Relaxed structures from a DFT study of B on O's site in Zn2SnO4 (P4122)

They can include metastable forms and reference structures, such as a clean host or a free molecule. Learned potentials proposed many of the starting structures, and made any amorphous part.

A periodic cell (BO63Sn16Zn32, charge +3), relaxed in r2SCAN with forces of up to 0.32 eV/Å left:
112
Lattice="6.133 6.133 -8.6148 6.133 -6.133 -8.6148 -6.133 6.133 -8.6148" pbc="T T T"
Zn 4.774 6.141 -23.701
O 4.523 3.222 -21.66
Zn 6.112 4.756 -21.561
O 4.562 6.093 -21.59
O 7.685 3.247 -21.472
Zn 4.47 7.704 -20.507
O 2.902 4.591 -19.485
O 6.242 1.55 -19.38
Sn 7.569 3.111 -19.397
O 6.19 4.623 -19.435
O 2.959 1.597 -19.317
O 9.085 1.62 -19.326
O 2.896 7.719 -19.319
Zn 4.531 4.547 -18.378
O 1.659 9.109 -17.361
O 1.635 0.063 -17.306
Zn 0.039 1.375 -17.252
Zn 6.176 1.368 -17.272
Sn 9.239 1.417 -17.257
O 1.597 2.943 -17.333
O 7.716 2.861 -17.345
O 1.516 6.209 -17.306
Sn 3.017 7.536 -17.28
O 4.605 0.096 -17.163
O 10.743 0.071 -17.178
Sn 3.086 1.488 -17.242
O 4.597 2.943 -17.191
O 4.448 6.124 -17.137
Zn 1.58 4.576 -16.21
Zn 7.911 4.334 -16.127
O -0.02 1.551 -15.163
O 3.259 1.621 -15.182
O 6.118 1.603 -15.174
O 9.355 1.592 -15.177
Zn -1.412 6.141 -15.16
O -0.112 7.718 -15.188
O 3.159 7.845 -15.236
Sn -1.375 3.047 -15.096
Sn 4.767 3.12 -15.141
O -0.051 4.593 -15.125
O 6.156 4.653 -15.146
Sn -1.493 9.216 -15.117
O 3.228 -1.555 -15.022
O 6.049 -1.524 -15.003
O 9.301 -1.548 -15.008
Zn 4.756 0.082 -15.026
O 3.238 4.587 -15.012
O -0.082 10.689 -15.049
Zn 4.336 6.278 -14.867
Zn 1.601 1.555 -14.054
Zn 7.707 1.573 -14.009
Zn 1.468 7.768 -14.017
O 4.645 3.236 -13.064
Zn 0.103 4.822 -13.146
O 4.529 -2.889 -12.988
O 4.524 -0.005 -12.953
O -1.473 3.217 -13
O 1.622 3.244 -12.973
Zn 6.198 4.822 -12.984
O -1.478 6.06 -12.969
Sn 3.038 -1.394 -12.931
Sn 9.174 -1.409 -12.932
Zn 6.1 -1.326 -12.879
O 7.68 -0.03 -12.874
O 7.761 3.236 -12.87
Sn -2.986 4.697 -12.919
Sn 3.143 4.661 -12.932
O 1.636 6.091 -12.926
O 4.589 6.089 -12.93
O 7.685 -2.894 -12.848
O 1.529 -0.01 -12.848
Zn -1.535 7.716 -11.873
Zn 4.499 1.619 -11.839
O 2.912 -1.537 -10.867
Sn 1.313 3.403 -10.916
O -3.176 4.529 -10.869
O 3.031 4.644 -10.889
O 6.225 4.606 -10.857
Zn 1.542 6.241 -10.873
Sn 7.572 -3.045 -10.782
O 6.179 -1.558 -10.823
Zn 7.447 0.016 -10.792
Zn 1.359 0.061 -10.777
Sn 7.531 3.077 -10.813
O 6.22 -4.556 -10.72
O 6.132 1.608 -10.713
O 2.698 1.754 -10.685
O -0.183 1.671 -10.34
Zn 4.564 -1.555 -9.702
Zn 4.638 4.616 -9.707
Zn -1.841 4.702 -9.563
B -0.156 2.381 -9.157
O 1.601 6.149 -8.759
O 1.686 -0.106 -8.705
Sn 2.988 1.458 -8.662
O 4.512 0.112 -8.631
Zn 6.084 1.383 -8.65
O 1.078 2.775 -8.602
O -1.37 2.911 -8.619
O 4.405 2.977 -8.567
O 4.55 -3.196 -8.542
Zn 0.085 0.182 -7.793
Zn -4.594 4.596 -7.542
Zn 1.516 4.687 -7.477
O 3.114 1.6 -6.603
O 3.299 -1.573 -6.361
O -0.156 1.503 -6.358
Sn -1.41 3.101 -6.4
Zn 1.568 1.586 -5.316
O 1.646 -0.06 -4.257
Zn -1.525 1.61 -3.208
Zn 1.398 0.03 -2.17

A periodic cell (BO159Sn40Zn80, charge +3), relaxed in r2SCAN:
280
Lattice="6.133 12.266 -8.6148 6.133 12.266 8.6148 12.266 -6.133 -8.6148" pbc="T T T"
Zn 17.028 6.13 -15.084
O 18.354 7.687 -15.141
Zn 18.49 10.914 -13.131
O 16.827 3.224 -12.997
O 16.902 9.345 -13.001
Sn 15.33 4.705 -12.926
O 13.836 6.081 -12.86
O 16.842 6.088 -12.948
O 13.892 9.327 -12.843
Zn 16.753 7.7 -11.881
O 15.165 4.566 -10.859
Sn 19.795 9.503 -10.929
O 15.213 10.651 -10.881
Zn 13.649 0.001 -10.761
Sn 13.685 3.055 -10.778
O 12.308 4.552 -10.828
Zn 13.596 6.108 -10.776
Sn 13.679 9.189 -10.786
O 12.347 10.706 -10.835
Zn 19.958 12.344 -10.846
O 12.317 1.556 -10.719
O 15.196 1.588 -10.694
O 12.321 7.696 -10.691
O 15.189 7.704 -10.679
O 18.492 13.754 -10.72
O 21.362 13.866 -10.687
O 18.231 7.793 -10.33
Zn 16.802 4.516 -9.756
Zn 10.694 4.571 -9.692
Zn 10.731 10.699 -9.682
Zn 16.53 10.812 -9.554
B 18.263 8.515 -9.157
O 13.838 0.07 -8.674
O 13.843 2.926 -8.705
O 13.789 6.178 -8.659
O 7.719 9.059 -8.7
O 13.965 9.099 -8.718
O 7.721 12.318 -8.674
O 13.884 12.305 -8.695
O 19.991 12.277 -8.735
O 19.968 15.159 -8.679
Zn 12.283 -4.775 -8.622
O 10.682 0.065 -8.583
Zn 12.257 1.373 -8.625
Sn 15.339 1.437 -8.625
O 10.692 6.184 -8.554
Zn 12.237 7.509 -8.604
Sn 15.297 7.501 -8.647
Sn 9.199 7.564 -8.609
O 19.482 8.887 -8.581
O 17.051 9.029 -8.616
O 10.729 12.317 -8.571
Zn 12.285 13.627 -8.637
Zn 18.427 13.629 -8.61
Sn 15.334 13.733 -8.619
Sn 21.488 13.7 -8.606
O 10.673 2.922 -8.532
O 16.713 6.084 -8.5
O 10.71 9.055 -8.525
O 16.853 12.333 -8.535
O 16.846 15.182 -8.544
Zn 18.476 6.292 -7.765
Zn 13.864 -1.567 -7.588
Zn 13.789 4.544 -7.543
Zn 7.679 4.568 -7.547
Zn 7.689 10.703 -7.547
Zn 13.809 10.725 -7.513
Zn 19.922 10.797 -7.466
Zn 19.969 16.838 -7.536
O 15.489 1.608 -6.557
O 15.443 7.8 -6.6
O 9.378 13.841 -6.568
O 15.487 13.835 -6.554
O 9.356 -4.562 -6.541
Sn 10.85 -3.084 -6.492
O 12.207 -1.562 -6.501
Zn 10.866 -0.001 -6.511
O 9.328 1.557 -6.546
O 12.196 1.554 -6.518
Sn 10.819 3.057 -6.464
Zn 10.876 6.126 -6.463
O 6.081 7.708 -6.506
O 9.34 7.721 -6.541
O 12.2 7.709 -6.522
Sn 4.709 9.205 -6.453
Sn 10.819 9.213 -6.452
Zn 10.896 12.279 -6.459
O 12.236 13.824 -6.545
O 18.35 13.808 -6.525
O 21.606 13.843 -6.542
Sn 10.876 15.334 -6.506
Sn 16.988 15.328 -6.468
Zn 17.026 18.384 -6.465
O 9.365 -1.589 -6.387
O 9.328 4.545 -6.384
O 12.199 4.554 -6.398
Sn 17.003 9.189 -6.382
O 6.081 10.71 -6.398
O 9.332 10.713 -6.37
O 12.206 10.706 -6.398
O 15.507 10.656 -6.4
O 18.321 10.697 -6.38
Zn 16.998 12.291 -6.404
O 12.243 16.838 -6.433
O 15.494 16.812 -6.389
O 18.357 16.823 -6.41
O 21.616 16.83 -6.375
O 15.443 4.552 -6.329
O 18.244 7.593 -6.316
Zn 16.59 6.214 -6.198
Zn 7.66 1.566 -5.416
Zn 13.83 1.579 -5.429
Zn 7.697 7.698 -5.384
Zn 7.728 13.814 -5.442
Zn 13.832 13.822 -5.394
Zn 19.964 13.831 -5.379
Zn 19.972 19.943 -5.398
Zn 13.742 7.695 -5.333
O 4.524 3.199 -4.42
O 10.687 3.195 -4.392
O 16.871 3.218 -4.421
O 4.565 6.072 -4.372
O 10.702 6.073 -4.371
O 16.804 9.324 -4.352
O 10.681 9.364 -4.387
O 7.772 15.523 -4.377
O 10.722 15.478 -4.43
O 16.832 15.456 -4.401
Sn 9.294 17.008 -4.408
O 16.846 18.332 -4.368
O 10.766 18.389 -4.431
Zn 6.16 -1.366 -4.337
Sn 9.237 -1.44 -4.332
O 7.738 -0.063 -4.271
O 10.777 -0.11 -4.326
O 13.868 -0.059 -4.28
Zn 6.132 4.75 -4.33
Sn 9.196 4.699 -4.318
Zn 12.258 4.754 -4.311
O 13.853 6.048 -4.259
O 16.799 6.032 -4.252
O 7.696 6.073 -4.268
Sn 15.312 10.824 -4.3
Zn 6.135 10.898 -4.309
Sn 9.185 10.865 -4.305
Zn 12.241 10.904 -4.292
O 10.676 12.245 -4.339
O 13.823 12.201 -4.267
O 16.813 12.197 -4.346
O 19.955 12.212 -4.253
Zn 12.308 17.025 -4.339
Sn 15.349 16.953 -4.314
Zn 18.405 17.014 -4.316
O 13.862 18.34 -4.264
O 7.702 3.2 -4.242
O 13.838 3.164 -4.196
Sn 15.319 4.619 -4.227
O 13.834 9.334 -4.221
O 7.7 9.371 -4.234
O 19.957 9.355 -4.214
Zn 18.387 10.912 -4.246
O 7.679 12.268 -4.199
O 13.854 15.464 -4.238
O 19.978 15.476 -4.23
Zn 4.582 1.566 -3.245
Zn 10.723 1.557 -3.243
Zn 4.576 7.693 -3.244
Zn 10.71 7.7 -3.247
Zn 16.841 7.694 -3.161
Zn 16.826 13.829 -3.22
Zn 10.669 13.869 -3.227
Zn 16.836 19.936 -3.228
Zn 10.757 19.962 -3.249
O 9.063 4.55 -2.252
O 9.199 16.93 -2.331
Zn 7.505 0.022 -2.188
Sn 7.568 3.072 -2.173
O 15.182 4.522 -2.186
O 2.927 4.559 -2.237
O 6.193 4.569 -2.232
O 12.318 4.553 -2.214
Zn 7.503 6.142 -2.182
Zn 13.636 6.13 -2.153
Sn 7.573 9.218 -2.172
O 9.054 10.718 -2.239
O 12.321 10.704 -2.205
O 15.181 10.684 -2.237
O 18.462 10.696 -2.187
O 6.203 10.752 -2.181
Zn 13.629 12.27 -2.158
Sn 13.693 15.33 -2.169
O 12.347 16.845 -2.232
O 15.198 16.809 -2.245
Zn 13.674 18.397 -2.157
Sn 13.71 21.46 -2.159
O 2.937 1.572 -2.089
O 6.202 1.566 -2.118
O 9.078 1.567 -2.078
Sn 13.675 3.056 -2.12
O 6.197 7.725 -2.123
O 9.066 7.722 -2.096
O 12.323 7.694 -2.108
O 15.178 7.702 -2.067
O 18.48 7.687 -2.1
Sn 13.691 9.2 -2.142
Sn 19.841 9.198 -2.143
Zn 7.5 12.313 -2.133
O 12.283 13.849 -2.098
O 15.168 13.834 -2.079
O 12.342 19.96 -2.1
O 15.203 19.972 -2.066
O 8.863 13.992 -2.047
Zn 4.582 4.577 -1.092
Zn 10.697 4.573 -1.091
Zn 16.87 4.566 -1.063
Zn 10.703 10.712 -1.084
Zn 16.83 10.709 -1.083
Zn 10.766 16.883 -1.091
O 1.597 2.91 -0.085
O 7.716 2.928 -0.101
O 7.719 6.178 -0.084
O 13.841 6.177 -0.059
O 7.717 8.998 -0.114
O 13.844 9.047 -0.077
O 7.817 12.142 -0.06
O 13.816 12.324 -0.058
O 13.808 15.184 -0.092
O 13.835 18.454 -0.053
Sn 3.094 1.422 -0.021
O 4.584 6.207 0.027
O 10.725 6.176 0.047
O 16.844 6.188 0.049
Zn 6.151 7.497 -0.032
Sn 9.23 7.536 -0.032
Zn 12.282 7.496 -0.006
Sn 15.337 7.554 -0.003
O 10.662 12.366 0.017
Zn 12.246 13.639 -0.022
Sn 9.125 13.697 -0.018
Sn 15.313 13.701 -0.009
Zn 12.283 19.781 0.006
O 4.58 2.92 0.051
O 16.822 9.049 0.064
O 4.557 9.07 0.067
O 10.686 9.068 0.084
O 10.51 15.245 0.06
O 10.716 18.466 0.068
O 10.698 21.327 0.094
Zn 7.724 4.578 1.058
Zn 7.883 10.434 1.141
Zn 13.836 10.703 1.057
O 9.352 7.719 2.047
O 9.241 13.867 2.029
Zn 4.826 6.158 2.098
O 12.231 7.671 2.09
O 6.111 7.754 2.068
Sn 4.719 9.231 2.12
O 6.113 10.766 2.109
Zn 10.893 12.252 2.122
O 12.157 13.841 2.062
Sn 10.779 15.34 2.128
O 3.26 4.581 2.163
Sn 10.881 9.172 2.159
O 12.23 10.697 2.198
O 9.292 16.827 2.234
O 12.176 16.817 2.183
Zn 10.904 18.412 2.16
O 9.413 10.683 2.265
Zn 7.714 7.68 3.224
Zn 7.712 13.828 3.33
O 10.73 9.323 4.231
O 10.721 12.213 4.233
Sn 9.246 10.818 4.338
Zn 6.153 10.895 4.3
Sn 9.192 16.976 4.313
O 7.73 9.346 4.375
O 7.723 12.175 4.366
O 6.205 10.692 6.404
O 9.085 10.674 6.391
Zn 7.53 12.251 6.469

A periodic cell (BO63Sn16Zn32, charge +3), relaxed in r2SCAN with forces of up to 0.22 eV/Å left:
112
Lattice="6.133 6.133 -8.6148 6.133 -6.133 -8.6148 -6.133 6.133 -8.6148" pbc="T T T"
Zn 4.833 6.13 -23.68
O 4.585 3.187 -21.63
O 4.607 6.039 -21.594
O 7.74 3.178 -21.466
Sn 3.097 4.669 -21.547
Zn 6.175 4.739 -21.539
Zn 4.428 7.647 -20.575
O 2.944 4.541 -19.491
Sn 7.599 3.074 -19.391
O 6.265 4.624 -19.417
O 6.239 1.545 -19.329
O 2.969 1.579 -19.261
O 9.117 1.609 -19.296
O 2.894 7.691 -19.326
Zn 4.581 4.521 -18.364
O 1.623 0.067 -17.278
O 7.732 0.085 -17.341
O 7.744 2.919 -17.32
O 1.55 2.959 -17.322
O 1.54 6.143 -17.305
Sn 3.013 7.496 -17.27
O 1.596 9.04 -17.335
Zn 0.039 1.385 -17.212
Sn 3.033 1.541 -17.156
Zn 6.168 1.465 -17.223
Sn 9.258 1.459 -17.223
O 4.472 6.098 -17.155
Zn 0.031 7.49 -17.234
O 10.745 0.079 -17.131
O 4.58 0.219 -17.07
O 4.565 2.974 -17.12
Zn 7.744 4.47 -16.087
Zn 1.558 4.568 -16.14
O 9.365 1.574 -15.152
O 3.244 7.738 -15.231
O -0.004 1.57 -15.075
O 3.198 1.647 -15.093
O 6.107 1.599 -15.122
Sn -1.394 3.047 -15.06
Sn 4.728 3.098 -15.055
O -0.03 7.671 -15.126
Sn -1.394 9.182 -15.082
Zn 4.769 0.044 -15.046
O -0.009 4.528 -14.958
O 6.08 4.624 -15.038
Zn -1.297 6.1 -15.029
Zn 4.662 6.136 -15.021
O -0.024 10.677 -15.022
O 3.181 4.552 -14.943
Zn 7.72 1.571 -13.99
Zn 1.571 7.665 -13.988
Zn 1.578 1.591 -13.896
Sn 3.107 -1.489 -12.98
O 4.607 -0.118 -13.036
O -1.56 3.199 -12.977
O 4.572 3.21 -12.985
O 4.554 6.089 -12.988
O 7.731 -2.947 -12.871
Zn 6.166 -1.428 -12.948
O 7.728 -0.089 -12.926
O 7.722 3.215 -12.853
Zn 0.042 4.643 -12.906
Sn 3.082 4.675 -12.889
Zn 6.145 4.794 -12.928
O -1.494 6.004 -12.886
O 1.614 -0.082 -12.846
O 1.544 6.026 -12.812
O 1.563 3.205 -12.549
Zn 4.665 1.497 -11.936
Zn -1.534 7.693 -11.844
O 3.016 -1.644 -10.899
O 6.216 -1.593 -10.871
O -3.286 4.576 -10.891
Sn 7.591 -3.085 -10.793
Zn 1.636 -0.097 -10.807
Zn 7.498 -0.027 -10.815
Sn 7.53 3.051 -10.792
O 6.202 4.577 -10.841
O 3.028 4.709 -10.814
Zn 1.555 6.247 -10.804
O 6.211 -4.571 -10.712
O 3.065 1.391 -10.733
O 6.199 1.535 -10.727
Sn 1.809 3.088 -10.465
O -0.281 1.765 -10.378
O -0.276 4.145 -10.363
B -0.733 2.959 -9.855
Zn 4.644 -1.602 -9.7
Zn -1.926 5.069 -9.71
Zn 4.683 4.624 -9.635
O 1.71 -0.065 -8.722
O -1.612 2.979 -8.748
Sn 3.199 1.326 -8.626
O 4.606 -3.21 -8.511
O 4.66 -0.016 -8.521
Zn 0.054 0.82 -8.513
O 4.583 2.915 -8.546
Zn -4.564 4.566 -7.556
Zn 1.612 4.89 -7.357
O -0.018 1.573 -6.669
O 3.217 1.575 -6.581
Sn -1.389 3.06 -6.518
O -0.044 4.559 -6.49
O 3.261 -1.578 -6.374
O -2.881 4.515 -6.444
O 3.247 4.548 -6.391
Zn 1.574 1.56 -5.413
O -1.526 3.164 -4.465
Sn 3.067 -1.424 -4.33
O 1.583 -0.039 -4.286
Zn -1.517 1.57 -3.239
Zn 1.37 0.022 -2.162

A periodic cell (BO159Sn40Zn80, charge +3), relaxed in r2SCAN:
280
Lattice="6.133 12.266 -8.6148 6.133 12.266 8.6148 12.266 -6.133 -8.6148" pbc="T T T"
Zn 17.033 6.137 -15.068
O 18.352 7.711 -15.068
O 16.827 3.208 -12.975
O 16.84 6.05 -12.952
O 16.811 9.336 -12.979
Sn 15.32 4.682 -12.913
O 13.837 6.074 -12.855
Zn 18.409 10.781 -12.918
O 13.833 9.328 -12.831
O 19.941 9.345 -12.554
Zn 16.649 7.66 -11.954
O 15.069 10.705 -10.881
Zn 13.636 -0.012 -10.762
Sn 13.687 3.047 -10.756
O 12.306 4.539 -10.814
O 15.177 4.543 -10.846
Zn 13.575 6.11 -10.781
Sn 13.608 9.188 -10.772
O 12.274 10.711 -10.814
Zn 19.948 12.397 -10.792
O 12.324 1.543 -10.712
O 15.185 1.559 -10.673
O 12.27 7.679 -10.707
O 15.123 7.704 -10.691
O 18.483 13.807 -10.699
O 21.358 13.912 -10.673
O 18.089 7.893 -10.367
O 18.08 10.271 -10.371
B 17.637 9.085 -9.844
Zn 16.823 4.476 -9.742
Zn 10.697 4.553 -9.671
Zn 10.661 10.714 -9.674
Zn 16.445 11.206 -9.717
O 13.824 0.039 -8.658
O 13.837 2.9 -8.686
O 13.761 6.143 -8.67
O 7.702 9.067 -8.697
O 13.847 9.051 -8.707
O 16.775 9.109 -8.732
O 7.684 12.325 -8.657
O 13.855 12.347 -8.66
O 19.975 12.374 -8.719
O 19.973 15.226 -8.688
Zn 12.266 -4.753 -8.6
Zn 12.272 1.363 -8.595
Sn 15.323 1.405 -8.599
Zn 12.211 7.481 -8.619
Sn 15.242 7.491 -8.643
Sn 9.183 7.563 -8.609
Zn 12.238 13.653 -8.606
Sn 15.271 13.822 -8.553
Zn 18.406 13.754 -8.599
Sn 21.495 13.772 -8.601
O 10.723 0.037 -8.534
O 10.705 2.908 -8.506
O 16.708 6.088 -8.548
O 10.666 6.171 -8.549
Zn 18.42 6.95 -8.493
O 10.681 9.052 -8.535
O 10.682 12.333 -8.544
O 16.819 12.49 -8.465
O 16.809 15.255 -8.506
Zn 13.81 -1.574 -7.545
Zn 13.793 4.526 -7.521
Zn 7.701 4.573 -7.534
Zn 7.681 10.706 -7.536
Zn 13.806 10.71 -7.549
Zn 19.964 16.876 -7.515
Zn 19.978 11.063 -7.337
O 18.358 7.719 -6.651
O 15.501 7.749 -6.616
O 9.341 -4.555 -6.527
Sn 10.829 -3.074 -6.46
O 9.353 1.542 -6.52
O 12.204 1.541 -6.472
O 15.461 1.572 -6.521
Zn 10.872 6.115 -6.46
O 6.08 7.719 -6.498
O 9.339 7.703 -6.542
O 12.212 7.681 -6.531
Sn 10.837 9.183 -6.468
Sn 16.985 9.207 -6.487
O 18.323 10.713 -6.467
Zn 10.889 12.252 -6.471
O 12.193 13.836 -6.504
O 9.307 13.858 -6.505
O 15.455 13.896 -6.5
O 18.347 13.851 -6.505
O 21.598 13.863 -6.535
Zn 17.018 18.406 -6.452
O 9.35 -1.574 -6.373
O 12.22 -1.591 -6.361
Zn 10.905 -0.016 -6.426
Sn 10.829 3.047 -6.434
O 9.332 4.532 -6.364
O 12.195 4.55 -6.385
O 15.447 4.551 -6.364
Zn 16.91 6.128 -6.405
Sn 4.713 9.217 -6.431
O 6.086 10.716 -6.371
O 9.335 10.675 -6.386
O 12.212 10.682 -6.42
O 15.5 10.666 -6.427
Zn 16.991 12.322 -6.412
Sn 10.816 15.332 -6.445
Sn 16.975 15.366 -6.435
O 12.18 16.838 -6.375
O 15.464 16.84 -6.363
O 21.612 16.83 -6.36
O 18.353 16.852 -6.383
Zn 13.817 1.544 -5.354
Zn 7.691 1.571 -5.389
Zn 7.703 7.684 -5.382
Zn 13.809 7.684 -5.391
Zn 13.802 13.837 -5.361
Zn 19.959 13.85 -5.358
Zn 19.944 19.945 -5.388
Zn 7.69 13.845 -5.306
O 4.535 3.196 -4.41
O 10.678 3.193 -4.366
O 16.83 3.225 -4.395
O 4.561 6.071 -4.361
O 10.692 6.068 -4.361
O 16.817 6.088 -4.374
O 10.703 9.315 -4.401
O 16.851 9.322 -4.434
O 10.723 12.168 -4.398
O 16.838 12.195 -4.371
O 10.663 15.461 -4.364
O 16.82 15.479 -4.375
O 10.68 18.348 -4.356
O 16.825 18.344 -4.357
Zn 6.113 -1.367 -4.299
Sn 9.163 -1.428 -4.327
O 7.682 -0.044 -4.256
Sn 9.191 4.699 -4.299
Sn 15.323 4.69 -4.29
Zn 6.132 4.76 -4.31
Zn 12.258 4.768 -4.307
O 13.837 6.076 -4.264
Sn 9.219 10.8 -4.33
Sn 15.342 10.815 -4.328
Zn 6.148 10.886 -4.278
Zn 12.288 10.864 -4.322
Zn 18.395 10.881 -4.287
O 13.85 12.191 -4.273
O 19.957 12.19 -4.287
Sn 9.198 16.961 -4.29
Zn 12.263 17.031 -4.288
Sn 15.325 16.973 -4.296
Zn 18.385 17.03 -4.29
O 10.738 -0.136 -4.24
O 13.777 -0.109 -4.178
O 7.696 3.205 -4.221
O 13.844 3.192 -4.203
O 7.692 6.074 -4.249
O 7.703 9.343 -4.217
O 13.872 9.32 -4.242
O 19.963 9.336 -4.239
O 7.717 12.214 -4.191
O 13.835 15.477 -4.208
O 19.967 15.47 -4.209
O 13.825 18.348 -4.244
Zn 10.83 13.77 -3.293
Zn 4.55 1.568 -3.218
Zn 10.705 1.568 -3.211
Zn 4.564 7.674 -3.215
Zn 10.709 7.678 -3.225
Zn 16.842 7.694 -3.221
Zn 16.849 13.827 -3.233
Zn 10.732 19.976 -3.245
Zn 16.791 19.958 -3.241
O 9.122 10.623 -2.251
O 15.222 10.673 -2.259
Zn 7.444 0.027 -2.154
Sn 7.546 3.079 -2.156
O 2.917 4.547 -2.23
O 6.169 4.573 -2.214
O 9.045 4.555 -2.231
O 12.312 4.584 -2.211
O 15.19 4.578 -2.226
Zn 13.647 6.149 -2.155
Sn 7.574 9.177 -2.152
Sn 13.721 9.193 -2.16
Sn 19.826 9.187 -2.152
O 12.361 10.699 -2.228
O 18.456 10.69 -2.212
O 6.249 10.755 -2.154
Zn 7.737 12.167 -2.161
Zn 13.691 12.258 -2.16
O 12.354 16.833 -2.2
O 15.2 16.824 -2.226
O 9.153 16.98 -2.204
Sn 13.683 21.475 -2.155
O 2.917 1.574 -2.055
O 6.168 1.584 -2.085
Sn 13.688 3.105 -2.14
Zn 7.5 6.128 -2.147
O 6.181 7.707 -2.09
O 9.059 7.691 -2.065
O 12.333 7.706 -2.103
O 15.206 7.708 -2.067
O 18.452 7.693 -2.101
O 9.194 13.668 -2.115
O 12.367 13.82 -2.087
O 15.217 13.834 -2.061
Sn 13.73 15.331 -2.137
Zn 13.654 18.413 -2.148
O 12.317 19.972 -2.09
O 15.171 19.985 -2.065
O 9.058 1.59 -2.028
Sn 7.922 15.361 -1.852
Zn 4.568 4.568 -1.062
Zn 10.692 4.604 -1.083
Zn 16.848 4.604 -1.074
Zn 10.772 10.656 -1.084
Zn 16.848 10.706 -1.071
Zn 10.822 16.916 -1.019
O 1.552 2.921 -0.078
O 7.65 2.979 -0.073
O 13.837 6.199 -0.053
O 7.713 9.042 -0.083
O 13.853 9.061 -0.086
O 7.826 12.224 -0.09
O 13.87 12.304 -0.054
O 13.863 15.177 -0.066
Sn 3.041 1.438 0.028
O 7.692 6.194 -0.045
Zn 6.128 7.497 0.012
Zn 12.269 7.511 0
Sn 9.203 7.554 0.006
Sn 15.335 7.569 0.008
Sn 9.326 13.611 -0.028
Zn 12.338 13.625 0.014
Sn 15.363 13.68 0.011
O 13.814 18.459 -0.044
Zn 12.28 19.812 0.015
O 4.527 2.929 0.106
O 4.562 6.175 0.082
O 10.706 6.197 0.065
O 16.839 6.203 0.077
O 4.545 9.033 0.088
O 10.694 9.051 0.095
O 16.83 9.057 0.094
O 10.792 12.27 0.078
O 10.685 15.207 0.064
O 10.7 18.505 0.094
O 10.706 21.371 0.108
Zn 7.668 4.613 1.117
Zn 7.724 10.588 1.142
Zn 13.823 10.695 1.07
O 9.3 13.874 2.009
O 6.072 7.719 2.11
O 9.333 7.724 2.076
O 12.208 7.694 2.102
O 12.2 13.836 2.093
Sn 10.834 15.338 2.143
Zn 4.756 6.147 2.174
Sn 4.69 9.207 2.151
Sn 10.842 9.193 2.166
O 6.049 10.743 2.165
O 9.359 10.7 2.243
O 12.227 10.684 2.228
Zn 10.934 12.251 2.182
O 9.336 16.833 2.24
O 12.197 16.836 2.198
Zn 10.912 18.426 2.176
O 3.156 4.532 2.28
Zn 7.691 7.693 3.24
Zn 7.692 13.828 3.222
O 10.68 9.35 4.233
O 10.684 12.227 4.248
Sn 9.192 10.842 4.313
Zn 6.128 10.898 4.301
O 7.686 12.219 4.336
Sn 9.203 16.96 4.329
O 7.698 9.356 4.384
O 6.181 10.712 6.397
O 9.037 10.704 6.378
Zn 7.505 12.268 6.466
